First-principles data

Compound & Case & Method & Remark & Result \\
\hline
amorphous In-Ga oxide (In:Ga = 1:1) & O atom (bonded to 2 In and 1 Ga; 2.79 Å from the defect) at interstitial H (charge -1; as H on metal; nearest metals In at 1.7 Å, Ga at 2.7 Å, In at 2.8 Å, Ga at 2.8 Å and Ga at 3.4 Å) & DFT (r2SCAN) & not checked against measurements; a learned potential made the glass; usually not the lowest form at this charge; without the cell's charged background, about 0.2 eV higher per unit of positive charge; with the core hole its sign may differ & initial-state ΔBE(O 1s) vs. the O mean in the defect-free film -0.25 eV; initial-state O 1s core-level shift (CLS) from the same atom's binding energy in the pristine structure -0.01 eV \\
amorphous In-Zn oxide (In:Zn = 1:2) & O atom (bonded to 3 In and 1 Zn; 3.06 Å from the defect) at interstitial H (charge +1; as a hydroxyl; nearest metals Zn at 2.4 Å, Zn at 2.5 Å, Zn at 2.6 Å, Zn at 2.7 Å and In at 2.7 Å) & DFT (r2SCAN) & not checked against measurements; a learned potential made the glass; without the cell's charged background, about 0.2 eV higher per unit of positive charge; with the core hole its sign may differ & initial-state ΔBE(O 1s) vs. the O mean in the defect-free film 0.09 eV; initial-state O 1s core-level shift (CLS) from the same atom's binding energy in the pristine structure 0.13 eV \\
amorphous In-Ga-Zn oxide (In:Ga:Zn = 1:4:1) & O atom (bonded to 3 Ga; 3.53 Å from the defect) at an O vacancy (charge 0; the missing O was bonded to 2 Ga and 1 Zn; nearest metals Ga at 1.5 Å, Ga at 1.6 Å, Zn at 2.7 Å, Ga at 3.0 Å and Ga at 3.5 Å) & DFT (r2SCAN) & not checked against measurements; a learned potential made the glass; with the core hole its sign may differ & initial-state ΔBE(O 1s) vs. the O mean in the defect-free film 0.60 eV; initial-state O 1s core-level shift (CLS) from the same atom's binding energy in the pristine structure 0.14 eV \\
amorphous Ga-Zn-O with Ga:Zn = 5:1 & O atom (bonded to 2 Ga and 1 Zn; 2.77 Å from the defect) at interstitial H (charge -1; as H on metal; nearest metals Zn at 1.7 Å, Ga at 1.7 Å, Zn at 2.5 Å, Ga at 2.9 Å and Ga at 3.1 Å) & DFT (r2SCAN) & not checked against measurements; a learned potential made the glass; usually not the lowest form at this charge; without the cell's charged background, about 0.2 eV higher per unit of positive charge; with the core hole its sign may differ & initial-state ΔBE(O 1s) vs. the O mean in the defect-free film 0.20 eV; initial-state O 1s core-level shift (CLS) from the same atom's binding energy in the pristine structure 0.02 eV \\
amorphous 2:1:3 indium-gallium-zinc oxide & O atom (bonded to 1 In and 2 Ga; 3.36 Å from the defect) at an O vacancy holding two H (charge +2; as one H on metal and a hydroxyl; the missing O was bonded to 3 In and 1 Zn; nearest metals In at 2.1 Å, In at 2.1 Å, Zn at 2.5 Å, In at 2.6 Å and Zn at 3.2 Å) & DFT (r2SCAN) & not checked against measurements; a learned potential made the glass; without the cell's charged background, about 0.2 eV higher per unit of positive charge; with the core hole its sign may differ & initial-state ΔBE(O 1s) vs. the O mean in the defect-free film 0.42 eV; initial-state O 1s core-level shift (CLS) from the same atom's binding energy in the pristine structure 0.32 eV \\
amorphous In-Ga-Zn oxide (In:Ga:Zn = 2:3:1) & O atom (bonded to 4 In; 2.83 Å from the defect) at an O vacancy (charge +2; the missing O was bonded to 2 In, 1 Ga and 1 Zn; nearest metals In at 2.3 Å, In at 2.6 Å, Zn at 2.7 Å, Ga at 2.7 Å and In at 3.4 Å) & DFT (r2SCAN) & not checked against measurements; a learned potential made the glass; without the cell's charged background, about 0.2 eV higher per unit of positive charge; with the core hole its sign may differ & initial-state ΔBE(O 1s) vs. the O mean in the defect-free film 0.23 eV; initial-state O 1s core-level shift (CLS) from the same atom's binding energy in the pristine structure 0.08 eV \\
amorphous 3:2:1 indium-gallium-zinc oxide & O atom (bonded to 1 In, 1 Ga and 2 Zn; 2.80 Å from the defect) at interstitial H (charge +1; as a hydroxyl; nearest metals Ga at 2.4 Å, Zn at 2.4 Å, Zn at 2.6 Å, In at 2.6 Å and In at 2.7 Å) & DFT (r2SCAN) & not checked against measurements; a learned potential made the glass; without the cell's charged background, about 0.2 eV higher per unit of positive charge; with the core hole its sign may differ & initial-state ΔBE(O 1s) vs. the O mean in the defect-free film 0.27 eV; initial-state O 1s core-level shift (CLS) from the same atom's binding energy in the pristine structure 0.06 eV \\
amorphous In-Ga-Zn oxide (In:Ga:Zn = 10:1:1) & O atom (bonded to 2 In and 1 Ga; 3.47 Å from the defect) at interstitial H (charge -1; as a hydroxyl; nearest metals Ga at 2.5 Å, In at 2.7 Å, In at 2.9 Å, In at 2.9 Å and In at 2.9 Å) & DFT (r2SCAN) & not checked against measurements; a learned potential made the glass; metals trap two of the electrons, and in HSE06 such forms are almost never as stable as charge +1; without the cell's charged background, about 0.2 eV higher per unit of positive charge; with the core hole its sign may differ & initial-state ΔBE(O 1s) vs. the O mean in the defect-free film -0.60 eV; initial-state O 1s core-level shift (CLS) from the same atom's binding energy in the pristine structure 0.08 eV \\
InGaZnO4 in the amorphous phase & O atom (bonded to 2 In and 1 Ga; 2.58 Å from the defect) at interstitial H (charge +1; as a hydroxyl; nearest metals In at 2.5 Å, Zn at 2.5 Å, Zn at 2.5 Å, Ga at 2.8 Å and Zn at 3.1 Å) & DFT (r2SCAN) & not checked against measurements; a learned potential made the glass; without the cell's charged background, about 0.2 eV higher per unit of positive charge; with the core hole its sign may differ & initial-state ΔBE(O 1s) vs. the O mean in the defect-free film -0.19 eV; initial-state O 1s core-level shift (CLS) from the same atom's binding energy in the pristine structure 0.14 eV \\
amorphous 1:3:6 indium-gallium-zinc oxide & O atom (bonded to 1 Ga and 3 Zn; 3.99 Å from the defect) at interstitial H (charge -1; as a hydroxyl; nearest metals Zn at 2.4 Å, Ga at 2.4 Å, Zn at 2.5 Å, Zn at 2.6 Å and Ga at 2.6 Å) & DFT (r2SCAN) & not checked against measurements; a learned potential made the glass; metals trap two of the electrons, and in HSE06 such forms are almost never as stable as charge +1; includes a lasting rearrangement of the glass; without the cell's charged background, about 0.2 eV higher per unit of positive charge; with the core hole its sign may differ & initial-state ΔBE(O 1s) vs. the O mean in the defect-free film 0.70 eV; initial-state O 1s core-level shift (CLS) from the same atom's binding energy in the pristine structure 0.60 eV \\
amorphous Ga-Zn-O with Ga:Zn = 2:1 & O atom (bonded to 2 Ga and 1 Zn; 3.74 Å from the defect) at interstitial H (charge +1; as a hydroxyl; nearest metals Ga at 2.4 Å, Ga at 2.4 Å, Ga at 2.6 Å, Ga at 2.9 Å and Ga at 2.9 Å) & DFT (r2SCAN) & not checked against measurements; a learned potential made the glass; includes a lasting rearrangement of the glass; without the cell's charged background, about 0.2 eV higher per unit of positive charge; with the core hole its sign may differ & initial-state ΔBE(O 1s) vs. the O mean in the defect-free film -0.69 eV; initial-state O 1s core-level shift (CLS) from the same atom's binding energy in the pristine structure -0.09 eV \\
amorphous 1:1:2 indium-gallium-zinc oxide & O atom (bonded to 2 In and 2 Zn; 2.61 Å from the defect) at an O vacancy holding one H (charge +1; as H on metal; the missing O was bonded to 1 In and 2 Zn; nearest metals Zn at 1.9 Å, Zn at 1.9 Å, In at 2.8 Å, Ga at 3.2 Å and Ga at 3.4 Å) & DFT (r2SCAN) & not checked against measurements; a learned potential made the glass; without the cell's charged background, about 0.2 eV higher per unit of positive charge; with the core hole its sign may differ & initial-state ΔBE(O 1s) vs. the O mean in the defect-free film -0.19 eV; initial-state O 1s core-level shift (CLS) from the same atom's binding energy in the pristine structure -0.01 eV \\
amorphous In-Zn oxide (In:Zn = 5:1) & O atom (bonded to 3 In and 1 Zn; 2.87 Å from the defect) at an O vacancy holding one H (charge -1; as H on metal; the missing O was bonded to 3 In; nearest metals In at 1.8 Å, In at 2.1 Å, In at 2.4 Å, In at 3.4 Å and In at 3.6 Å) & DFT (r2SCAN) & not checked against measurements; a learned potential made the glass; it may ionize in a larger cell; metals trap two of the electrons, and in HSE06 such forms are almost never as stable as charge +1; without the cell's charged background, about 0.2 eV higher per unit of positive charge; with the core hole its sign may differ & initial-state ΔBE(O 1s) vs. the O mean in the defect-free film 0.09 eV; initial-state O 1s core-level shift (CLS) from the same atom's binding energy in the pristine structure 0.25 eV \\
amorphous In-Zn-O with In:Zn = 1:3 & O atom (bonded to 1 In and 3 Zn; 3.75 Å from the defect) at interstitial H (charge -1; as a hydroxyl; nearest metals Zn at 2.2 Å, Zn at 2.4 Å, Zn at 2.5 Å, Zn at 2.5 Å and Zn at 2.6 Å) & DFT (r2SCAN) & not checked against measurements; a learned potential made the glass; it may ionize in a larger cell; metals trap two of the electrons, and in HSE06 such forms are almost never as stable as charge +1; without the cell's charged background, about 0.2 eV higher per unit of positive charge; with the core hole its sign may differ & initial-state ΔBE(O 1s) vs. the O mean in the defect-free film 0.24 eV; initial-state O 1s core-level shift (CLS) from the same atom's binding energy in the pristine structure 0.49 eV \\
amorphous 1:2:1 indium-gallium-zinc oxide & O atom (bonded to 2 Ga and 1 Zn; 2.74 Å from the defect) at an O vacancy (charge 0; the missing O was bonded to 2 Ga and 1 Zn; nearest metals Ga at 1.6 Å, Ga at 1.9 Å, Zn at 2.6 Å, Ga at 3.0 Å and Ga at 3.1 Å) & DFT (r2SCAN) & not checked against measurements; a learned potential made the glass; with the core hole its sign may differ & initial-state ΔBE(O 1s) vs. the O mean in the defect-free film 0.43 eV; initial-state O 1s core-level shift (CLS) from the same atom's binding energy in the pristine structure 0.35 eV \\
amorphous Ga-Zn-O with Ga:Zn = 1:5 & O atom (neighbours Ga at 1.80 Å (which has 4 O), Zn at 1.89 Å (4 O), Zn at 1.90 Å (4 O)), quenched structure 3, no defects & DFT (r2SCAN) & not checked against measurements; a learned potential made the glass & initial-state ΔBE(O 1s) vs. the O mean in the defect-free film -0.35 eV \\
amorphous In-Ga-O with In:Ga = 2:1 & O atom (bonded to 3 In and 1 Ga; 2.97 Å from the defect) at interstitial H (charge +1; as a hydroxyl; nearest metals In at 2.5 Å, In at 2.7 Å, Ga at 2.7 Å, In at 2.7 Å and In at 2.9 Å) & DFT (r2SCAN) & not checked against measurements; a learned potential made the glass; without the cell's charged background, about 0.2 eV higher per unit of positive charge; with the core hole its sign may differ & initial-state ΔBE(O 1s) vs. the O mean in the defect-free film 0.34 eV; initial-state O 1s core-level shift (CLS) from the same atom's binding energy in the pristine structure 0.27 eV \\
amorphous 5:1:3 indium-gallium-zinc oxide & O atom (bonded to 2 In and 2 Zn; to 3 In and 2 Zn without the defect; 2.63 Å from the defect) at an O vacancy holding one H (charge -1; as H on metal; the missing O was bonded to 3 In and 1 Zn; nearest metals In at 2.0 Å, In at 2.0 Å, Zn at 2.3 Å, In at 2.5 Å and In at 3.7 Å) & DFT (r2SCAN) & not checked against measurements; a learned potential made the glass; it may ionize in a larger cell; metals trap two of the electrons, and in HSE06 such forms are almost never as stable as charge +1; without the cell's charged background, about 0.2 eV higher per unit of positive charge; with the core hole its sign may differ & initial-state ΔBE(O 1s) vs. the O mean in the defect-free film -0.11 eV; initial-state O 1s core-level shift (CLS) from the same atom's binding energy in the pristine structure 0.06 eV \\
amorphous In-Ga-O with In:Ga = 1:5 & O atom (of a hydroxyl; neighbours Ga at 1.95 Å (which has 5 O), In at 2.20 Å (6 O); H at 0.969 Å; 0.97 Å from the defect) at interstitial H (charge -1; as a hydroxyl; nearest metals Ga at 2.5 Å, In at 2.7 Å, Ga at 2.7 Å, Ga at 2.9 Å and Ga at 2.9 Å) & DFT (r2SCAN) & not checked against measurements; a learned potential made the glass; metals trap two of the electrons, and in HSE06 such forms are almost never as stable as charge +1; without the cell's charged background, about 0.2 eV higher per unit of positive charge; with the core hole its sign may differ & initial-state ΔBE(O 1s) vs. the O mean in the defect-free film 0.27 eV; initial-state O 1s core-level shift (CLS) from the same atom's binding energy in the pristine structure 0.70 eV \\
amorphous Ga-Zn-O with Ga:Zn = 1:1 & O atom (bonded to 1 Ga and 3 Zn; 3.16 Å from the defect) at an O vacancy (charge 0; the missing O was bonded to 2 Ga and 1 Zn; nearest metals Ga at 1.6 Å, Zn at 1.7 Å, Ga at 2.8 Å, Zn at 3.0 Å and Ga at 3.2 Å) & DFT (r2SCAN) & not checked against measurements; a learned potential made the glass; with the core hole its sign may differ & initial-state ΔBE(O 1s) vs. the O mean in the defect-free film -0.53 eV; initial-state O 1s core-level shift (CLS) from the same atom's binding energy in the pristine structure -0.25 eV \\
amorphous In-Zn-O with In:Zn = 2:1 & O atom (bonded to 3 In; 2.44 Å from the defect) at an O vacancy holding one H (charge -1; as H on metal; the missing O was bonded to 2 In and 2 Zn; nearest metals Zn at 1.8 Å, In at 1.8 Å, Zn at 2.3 Å, In at 2.3 Å and Zn at 3.3 Å) & DFT (r2SCAN) & not checked against measurements; a learned potential made the glass; the structure isn't a minimum in HSE06; it may ionize in a larger cell; metals trap two of the electrons, and in HSE06 such forms are almost never as stable as charge +1; without the cell's charged background, about 0.2 eV higher per unit of positive charge; with the core hole its sign may differ & initial-state ΔBE(O 1s) vs. the O mean in the defect-free film -0.17 eV; initial-state O 1s core-level shift (CLS) from the same atom's binding energy in the pristine structure -0.07 eV \\
amorphous In-Ga oxide (In:Ga = 3:1) & O atom (of a hydroxyl; neighbours In at 2.24 Å (which has 6 O), In at 2.28 Å (5 O), In at 2.33 Å (6 O); H at 1.004 Å; 1.0 Å from the defect) at interstitial H (charge +1; as a hydroxyl; nearest metals In at 2.6 Å, In at 2.6 Å, In at 2.6 Å, In at 2.8 Å and In at 3.2 Å) & DFT (r2SCAN) & not checked against measurements; a learned potential made the glass; includes a lasting rearrangement of the glass; without the cell's charged background, about 0.2 eV higher per unit of positive charge; with the core hole its sign may differ & initial-state ΔBE(O 1s) vs. the O mean in the defect-free film 0.50 eV; initial-state O 1s core-level shift (CLS) from the same atom's binding energy in the pristine structure 0.96 eV \\
amorphous In-Ga-O with In:Ga = 1:2 & O atom (bonded to 4 In; 3.25 Å from the defect) at interstitial H (charge +1; as a hydroxyl; nearest metals Ga at 2.3 Å, In at 2.4 Å, In at 2.6 Å, Ga at 2.7 Å and In at 2.9 Å) & DFT (r2SCAN) & not checked against measurements; a learned potential made the glass; without the cell's charged background, about 0.2 eV higher per unit of positive charge; with the core hole its sign may differ & initial-state ΔBE(O 1s) vs. the O mean in the defect-free film 0.05 eV; initial-state O 1s core-level shift (CLS) from the same atom's binding energy in the pristine structure 0.12 eV \\
amorphous Ga-Zn-O with Ga:Zn = 1:2 & O atom (bonded to 3 Zn; 3.89 Å from the defect) at interstitial H (charge -1; as H on metal; nearest metals Zn at 1.6 Å, Zn at 1.7 Å, Zn at 2.0 Å, Zn at 2.7 Å and Zn at 3.4 Å) & DFT (r2SCAN) & not checked against measurements; a learned potential made the glass; usually not the lowest form at this charge; without the cell's charged background, about 0.2 eV higher per unit of positive charge; with the core hole its sign may differ & initial-state ΔBE(O 1s) vs. the O mean in the defect-free film -1.00 eV; initial-state O 1s core-level shift (CLS) from the same atom's binding energy in the pristine structure -0.27 eV \\
amorphous 4:1:1 indium-gallium-zinc oxide & O atom (bonded to 4 In; 3.29 Å from the defect) at interstitial H (charge -1; as a hydroxyl; nearest metals In at 2.6 Å, In at 2.7 Å, In at 2.7 Å, In at 3.0 Å and In at 3.1 Å) & DFT (r2SCAN) & not checked against measurements; a learned potential made the glass; it may ionize in a larger cell; metals trap two of the electrons, and in HSE06 such forms are almost never as stable as charge +1; without the cell's charged background, about 0.2 eV higher per unit of positive charge; with the core hole its sign may differ & initial-state ΔBE(O 1s) vs. the O mean in the defect-free film -0.61 eV; initial-state O 1s core-level shift (CLS) from the same atom's binding energy in the pristine structure -0.02 eV \\